First-principles data

bare Ru(0001), tricarbonyl(2,3-dimethylbutadiene)ruthenium adsorbed on a full inhibitor layer of ethanol (bound by EtOH → C2H5O* + ½ H2; 5.7 per nm²), 1.57 nm² cell | r2SCAN+rVV10 (remark: not checked against measurements) | ΔE_ads for the molecularly adsorbed state (negative = stable) -0.49 eV
amorphous InGaZnO4 of low density (5.53 g/cm³), In atom (neighbours O at 2.10, 2.11 and 2.13 Å; nearest metal Zn at 3.08 Å; 2.24 Å from the defect) with the most spin in its sphere at an O vacancy holding one H (charge 0; as H on metal; the missing O was bonded to 1 In, 1 Ga and 2 Zn; nearest metals Ga at 1.9 Å, Zn at 2.0 Å, In at 2.2 Å, Zn at 2.7 Å and Ga at 3.5 Å) | LAK on r2SCAN geometries (remark: not checked against measurements; a learned potential made the glass; it may ionize in a larger cell; the isotropic part lacks core polarization; this form is never the stable one in HSE06) | ¹¹⁵In isotropic hyperfine coupling constant 6935 MHz | principal ¹¹⁵In hyperfine coupling constant of least magnitude 6843 MHz | middle eigenvalue of the In-115 hyperfine matrix (ordered by magnitude) 6846 MHz | strongest principal hyperfine coupling to the indium-115 nucleus 7116 MHz
hydroxylated α-cristobalite SiO2(101) with 4.9 single silanols per nm², reaction O-SiH2(NEt2)* + O → O-SiH(NEt2)* + OH (hydrogen abstraction by a radical; following O-H* + SiH2(NEt2)2 → O-SiH2(NEt2)* + HNEt2; the grafted Si is bonded to one O of the surface), surface supercell of 1.63 nm² | r2SCAN+rVV10 (remark: not checked against measurements) | adsorption energy before reaction, E(adsorbed) − E(separated) -0.20 eV | overall reaction energy, from separated reactants to separated products -0.58 eV
elemental silicon (Si), substitutional S atom neighboring a substitutional Ge atom, charge 0, atom: Ge with 3 Si at 2.35 to 2.37 Å and 1 S at 2.77 Å, part of the defect | r2SCAN ΔSCF (remark: such values missed their lab check; one k-point can split like atoms by about 0.3 eV; less sure, as charge may have moved towards the hole) | ΔE_B(Ge 2p) relative to Ge_Si (q = 0) -0.50 eV | final-state component of the Ge 2p CLS (vs. Ge_Si with q = 0) -0.65 eV
GeH4 on an otherwise clean Mo(110) surface, coverage 0.89 per nm², reacted: split into GeH (on Mo) and 3 × H (on Mo), 3 Ge-H bonds opened | r2SCAN+rVV10 | nonlocal dispersion contribution to the adsorption energy -0.32 eV
alpha-Al2O3 (R-3c), Ga on Al's site next to a vacancy of O, charge 0, atom: O with 3 Al at 1.83 to 1.93 Å and 1 Ga at 2.17 Å, 2.2 Å from the defect | PBEsol ΔSCF on r2SCAN geometries (remark: such values missed their lab check) | O 1s core-level shift (CLS) referenced to the ideal bulk crystal -0.49 eV
amorphous HfO2 with 6.7 OH per nm², reaction OH* + MeSO3H → O3SMe* + H2O (MeSO3H = methanesulfonic acid), 1.19 nm² cell | HSE06-D3(BJ)//r2SCAN+rVV10 (remark: not checked against measurements; one patch of a glass that a learned potential made) | ΔE_r for forming the adsorbed products from the non-interacting reactants -2.19 eV | annealed-surface reaction energy, separated reactants to separated products -0.88 eV